Calculated properties

substitutional Ti at the W site in a freestanding 2H-WS2 monolayer under a tensile biaxial strain of 2% by hybrid DFT (HSE06) (remark: such sites, shapes and spins missed their lab check) => nearest-neighbor Ti–S distance in charge state -1 2.43 Å, Ti Bader charge, charge state -1 1.71 e, total magnetic moment (spin only) in charge state -2 0.0 μB, nearest-neighbor Ti–S distance in charge state -2 2.42 Å, Ti Bader charge, charge state -2 1.71 e